{"compound": "Cu5Au", "space_group": "Cmmm, #65", "method": "DFT-r2SCAN", "density of states within about 0.2 eV of the Fermi level [states/eV per atom]": 0.286}
{"compound": "ordered Mg0.5Zn0.5S0.875Se0.125", "space_group": "P3m1, #156", "method": "HISS", "calculated widest gap near the Fermi level [eV]": 3.635, "calculated gap between filled and empty levels [eV]": 3.635}
{"compound": "CuFe4Hf5", "space_group": "P4/mmm, #123", "system": "(110) facet, 8.7 Å thick layer", "method": "DFT-r2SCAN", "work function [eV]": 4.35}
{"compound": "Al8CuPt2Ir", "space_group": "C222, #21", "system": "neutral platinum vacancy (next to 8 Al and 2 Cu), supercell of 36 atoms", "method": "r2SCAN-L", "density of states within about 0.4 eV of the Fermi level [states/eV per atom]": 0.406}
{"compound": "NiLaGe", "space_group": "P6_3/mmc, #194", "method": "DFT-HSE06", "density of states within about 0.2 eV of the Fermi level [states/eV per atom]": 0.648}
{"compound": "Ni2LaBaAs2", "space_group": "P-3m1, #164", "method": "DFT-r2SCAN", "density of states within about 0.2 eV of the Fermi level [states/eV per atom]": 0.399}
{"compound": "AgTiHfMg", "space_group": "Cmm2, #35", "method": "MACE-MPA-0 (machine-learned potential)", "elastic constant C44 [GPa]": 62.85, "Poisson's ratio (Hill average)": 0.289, "longitudinal speed of sound in a polycrystal [km/s]": 4.245, "transverse speed of sound in a polycrystal [km/s]": 2.314, "elastic Debye temperature [K]": 284.4}
{"compound": "KZnP", "space_group": "P63/mmc", "system": "(11-20) surface, 6.1 Å film", "method": "DFT-PBEsol", "electron affinity [eV]": 2.91}